{"formula": "ordered Mg0.5Hg0.5Se", "sg": "Pna21", "case": "(100) facet, 7.4 Å thick layer", "xc": "TM", "remark": "doubtful: it includes the strain energy of another functional's geometry", "surface energy σ [J/m²]": 0.31}
{"formula": "InGaNAs", "sg": "R3m", "case": "(11-20) surface, 5.6 Å film", "xc": "HSE06", "conduction band minimum below the vacuum level [eV]": 4.39}
{"formula": "Al2 C3 Nb2 Ti3", "sg": "R-3m", "case": "neutral C self-interstitial (C_i), 40-site supercell, all Δμ = 0 relative to the elemental phases", "xc": "HSE06", "remark": "doubtful: it includes the strain energy of another functional's geometry", "formation energy E_f [eV]": 1.51}
{"formula": "Ca3 N3 W1", "sg": "P63/m", "case": "(0001) facet, 12.5 Å thick layer", "xc": "N12", "work function φ [eV]": 2.47}
{"formula": "Ca1 Mg2 Pd9", "sg": "P4/mmm", "case": "Pd-site Au (Au_Pd) (site 3 of 4), 1 in every 18 substituted", "xc": "r²SCAN", "a-axis lattice constant [Å]": 4.017, "c-axis lattice parameter [Å]": 11.88, "mean dopant–neighbour distance over the 12 closest atoms [Å]": 2.805, "ΔV_atom/V_atom [%]": 0.707}
{"formula": "VPtSe4", "case": "P substituting for Se (site 3 of 4) in a sheet, 3.12% P", "xc": "PBEsol", "remark": "doubtful", "work function φ [eV]": 4.66}
{"formula": "As5 Hf1 La4", "sg": "I4", "case": "(100) facet, 9.4 Å thick layer", "xc": "HSE06", "DOS within ~0.2 eV of EF [states/eV per atom]": 0.310}
{"formula": "GeSb2Te4", "sg": "R3m", "xc": "rVV10", "computed largest gap near EF [eV]": 0.295, "computed HOMO-LUMO energy gap ΔEHL [eV]": 0.295}
{"formula": "Fe4 Mn1 V5", "sg": "P4/mmm", "case": "(101) facet, 11.1 Å thick layer", "xc": "PBEsol", "surface energy σ [J/m²]": 3.37}
{"formula": "Ag1 Sc6 Zr2", "case": "(10-10) thin film, ~15 Å thick, indexed on the ordered crystal's axes, outermost Sc replaced by Lu", "xc": "HSE06", "work function φ [eV]": 3.61}
{"formula": "LaRu", "sg": "P63/mmc", "case": "(11-20) surface, 7.3 Å film", "xc": "PBEsol", "surface energy σ [J/m²]": 1.23}
{"formula": "Cu1 In4 Y5", "sg": "P4/mmm", "case": "(110) facet, 7.4 Å thick layer", "xc": "r²SCAN", "work function φ [eV]": 3.63}